First-principles data

Crystal  Space group  Case  Method  Electronic density of states near the Fermi level (within about 0.4 eV) [states/eV per atom]
MoN  P3m1  Pb substituting for Mo, 1 in 18  r2SCAN meta-GGA  0.518
SnPt2S2Se4  P3m1  -  rVV10  0.194
Ba3Ga2  P4/mbm  -  HISS  0.911
HfZr2NbN4  R-3m  -  SG4  0.341